Pr-Tl compound Pr3Tl5 (space group Cmcm) | r2SCAN | lightness (L*): 79 | redness (a*): 1 | CIELAB b*: 0.00 | chroma (C*_ab): 1
BaPd4Sn2 (space group I4/mcm) | r2SCAN | calculated SOC-corrected band gap: 0.00 eV
Hf-Cr-Co compound HfCrCo4 (space group F-43m) | r2SCAN | volumetric mass density: 9.96 g cm⁻³
TlAtO3 (space group R3m) | r2SCAN | n(Tl 6s) per atom summed over filled states: 1.9 | mean energy of the filled thallium 6s states measured from the valence band edge: -3.06 eV | n(Tl 6p) per atom summed over filled states: 0.5 | mean energy of the filled thallium 6p states measured from the valence band edge: -2.79 eV | n(At 6p) per atom summed over filled states: 2.0 | mean energy of the filled astatine 6p states measured from the valence band edge: -5.29 eV
rubidium technetium fluoride RbTcF6 (space group R-3m) | r²SCAN shifted to the HSE06 gap | ordinary refractive index at 589 nm: 2.12 | refractive index n_c at 589 nm: 2.01
Y6Ge3TeSe2 (space group C2/m) | r²SCAN+rVV10 | compression modulus: 70 GPa
titanium iron boride Ti2FeB2 (space group Cmmm) | r2SCAN | ε″ (interband, 3 eV): 18 | ε″ (interband, 5 eV): 11
melilite-type MnEu2Si2O7 | r²SCAN+U | second-order elastic constant C11: 142 GPa | second-order elastic constant C12: 85.1 GPa | second-order elastic constant C13: 58.9 GPa | second-order elastic constant C33: 136 GPa | second-order elastic constant C44: 34.3 GPa | second-order elastic constant C66: 44.6 GPa
francium potassium bromide Fr2KBr3 (space group P-3m1) | r²SCAN+rVV10 | E_form: -1.94 eV atom⁻¹
zirconium indium nitride Zr2InN (space group R-3m) | r2SCAN | mean imaginary dielectric constant ε₂ due to interband transitions at wavelengths of 800 to 2500 nm: 29
Fe2IrCu (space group Cmmm) | r²SCAN + spin-orbit coupling | m_orb(Fe) for M ∥ a: 0.059 Bohr magnetons | Fe orbital moment for magnetization along the b axis: 0.063 Bohr magnetons
Li2NaPSe4 (space group I-42m) | r2SCAN | V/N: 23.4 A^3/atom
BiAt (space group C2/m) | r²SCAN+rVV10 | E_form: -0.22 eV atom⁻¹
Al2CaGeO6 (space group C2/c) | r2SCAN | electric field gradient V_zz at Ca: 4.11 ×10²¹ V/m² | asymmetry parameter of the electric field gradient at Ca: 0.67 | unsigned quadrupole coupling constant (QCC) of Ca: 4.05 MHz | frequency of the uppermost Ca NQR line: 0.826 MHz | electric field gradient V_zz at Al: -0.98 ×10²¹ V/m² | asymmetry parameter of the electric field gradient at Al: 0.35
copper telluride Cu3Te4 (space group C2/m) | r²SCAN+rVV10 | density of states at the Fermi level with spin-orbit coupling: 0.42 per eV per atom
Ba2CoN2 (space group I4/mmm) | r2SCAN | mean Bader atomic volume of barium: 26.4 Å³ | mean Bader atomic volume of cobalt: 20.5 Å³ | mean Bader atomic volume of nitrogen: 18.4 Å³
yttrium aluminum germanide YAlGe (space group Cmcm) | r2SCAN | density of states at the Fermi energy: 0.26 per eV per atom
strontium platinum germanide Sr2PtGe (space group P2_1/m) | r2SCAN | n(Pt 5d) per atom summed over filled states: 9.4 | centroid of the occupied Pt 5d PDOS (E_F = 0): -3.14 eV | n(Ge 4s) per atom summed over filled states: 1.6 | centroid of the occupied Ge 4s PDOS (E_F = 0): -8.48 eV | n(Ge 4p) per atom summed over filled states: 3.8 | centroid of the occupied Ge 4p PDOS (E_F = 0): -2.15 eV
ordered Hf0.375Zr0.5Ti0.125N (space group R-3m) | r2SCAN | ρλ along the worst axis: 8.62 ×10⁻¹⁶ Ω m²
LaCuAl6 (space group P4/mmm) | r2SCAN | mean atoms-in-molecules (AIM) charge on La: 1.34 e | mean atoms-in-molecules (AIM) charge on Cu: -2.20 e | mean atoms-in-molecules (AIM) charge on Al: 0.24 e
NaTl3(SeO4)2 (space group P-3m1) | r2SCAN | electron effective mass in the ab plane: 0.62 m_e | effective electron mass in the c direction: 0.43 m_e
Dy-Zn-Al compound DyZn5Al3 (space group I4/mmm) | r2SCAN | hyperbolic spectral bandwidth Δ(ħω): 0.00 eV | mean imaginary dielectric constant ε₂ due to interband transitions at wavelengths of 800 to 2500 nm: 68
C7H12ClNO3S (space group P-1) | r²SCAN+rVV10 | conduction-band density-of-states effective mass: 13 m_e | conduction-band effective DOS at 300 K: 1.2e+21 cm⁻³ | energy separation to the next conduction band: 0.01 eV | effective mass of holes: 5.0 m_e | effective hole mass for density of states calculations: 9.4 m_e | N_V (300 K): 7.2e+20 cm⁻³
Mg-W-Rh compound Mg3WRh4 (space group I4/mmm) | r2SCAN | unscreened Drude plasma energy: 2.82 eV | minimum unscreened plasma energy over polarizations: 2.61 eV | lowest plasmon energy: 15.53 eV | opaque-surface solar absorptance α_sol: 43 % | fraction of daylight transmitted by a 10-nm-thick film: 20 % | hyperbolic spectral bandwidth Δ(ħω): 0.00 eV
Tl2TeI8 (space group C2/m) | r²SCAN+rVV10 | V/N: 43.2 A^3/atom
SrRhPtGa2 (space group I-4m2) | r2SCAN | hyperbolic spectral bandwidth Δ(ħω): 0.00 eV | mean imaginary dielectric constant ε₂ due to interband transitions at wavelengths of 800 to 2500 nm: 27
La-Cu-Ag compound LaCu4Ag (space group F-43m) | r2SCAN | mean Bader atomic volume of lanthanum: 19.4 Å³ | mean Bader atomic volume of copper: 14.2 Å³ | mean Bader atomic volume of silver: 19.5 Å³
KHg(CN)2Cl·H2O (space group Pnma) | r²SCAN+rVV10 | electron effective mass: 0.75 m_e
cesium rubidium bismuth antimonide Cs4Rb2BiSb (space group P-6m2) | r²SCAN+rVV10 | E_form: -0.54 eV atom⁻¹
magnesium chromium oxide MgCrO3 (space group P-1) | r²SCAN+U | nearest-neighbour bond length d(Cr–O): 1.81 Å | nearest-neighbour bond length d(Mg–O): 2.02 Å
AgZn3Al (space group Cm) | r2SCAN | reflectivity at 450 nm: 75 % | reflectivity at 550 nm: 80 % | reflectivity at 633 nm: 81 % | reflectivity at 650 nm: 81 %
magnesium palladium arsenide Mg5Pd6As (space group Cmmm) | r2SCAN | second-order elastic constant C11: 177 GPa | second-order elastic constant C12: 47.2 GPa | second-order elastic constant C13: 103 GPa | second-order elastic constant C22: 176 GPa | second-order elastic constant C23: 109 GPa | second-order elastic constant C33: 119 GPa